Computed values

- InSb5Se4Te5 (Cm): r2SCAN+D3(BJ) a-axis length 21.55 Å, b-axis length 4.151 Å, unit-cell edge length c 11.21 Å, density 6.121 g/cc, ⟨dNN⟩ 2.873 Å, β (conventional cell) 114.9 deg
- Sr2Cu2CoO2S2(100) surface (I4/mmm, no. 139), slab thickness = 5.7 Å: HSE12 maximum local spin moment 2.574 μ_B
- LaSc2Zn (P4/mmm), neutral La vacancy, 32-atom cell, from the pure elements: vdW-DF2 (remark: doubtful: it includes the strain energy of another functional's geometry) formation energy 0.86 eV
- zinc-blende magnesium selenide (F-43m, no. 216), Ge_Se, substitution level 1/27: DD-r2SCANH (remark: doubtful) calculated widest band gap in the vicinity of the Fermi level 1.721 eV, calculated highest occupied to lowest unoccupied eigenvalue gap 1.721 eV [lab value: undoped MgSe (zincblende, F-43m): band gap 4.0 eV]
- In2Ga3AsSb4(11-20) surface (R3m, no. 160), slab thickness = 4.4 Å: SOGGA (remark: doubtful: it includes the strain energy of another functional's geometry) surface energy σ 0.44 J/m²
- CdHgSeTe(11-20) surface (R3m, no. 160), slab thickness = 8.9 Å: HSEsol conduction band minimum below the vacuum level 4.30 eV
- Sc5Si2Te2 (Cmce), (001) surface, 10.8 Å film: DFT-HSE06 density of states within about 0.2 eV of the Fermi energy 0.633 states/eV per atom
- PdSe6I2 (P-1, no. 2): EV93 (remark: doubtful) hole effective mass (harmonic mean over directions) 1.272 m_0
- Rh2Ni3, (001) slab, thickness ≈ 13 Å, indexed as {110} in the underlying cubic cell, Co substituted for the outermost Ni: DFT-PBEsol work function φ 4.50 eV
- Y4CSe2 (Cmmm): DFT-r2SCAN average volume per atom 24.9 Å³/atom
- In4HgSe3 (Pmn2_1, no. 31): PET-OMat-S (machine-learned potential) average volume per atom 34.7 Å³/atom
- Ti2Co3Sn2 (R3m, no. 160), Pd_Co (site 3 of 3), substitution level 1/12: DFT-PBEsol density of states within about 0.4 eV of the Fermi energy 0.564 states/eV per atom, spin polarisation in the vicinity of the Fermi level 36.49 %, total spin magnetic moment of the cell 4.983 μ_B, maximum local spin moment 0.867 μ_B